First-principles data

Cp adsorbed on Rh(111) precovered with 9.9 O per nm², 1.01 nm² cell; rev-vdW-DF2 (remark: the search may have missed a lower arrangement of the layer); smallest bond length between C of the adsorbate and Rh of the surface: 2.14 Å; length of the longest C-C bond within the adsorbed species: 1.47 Å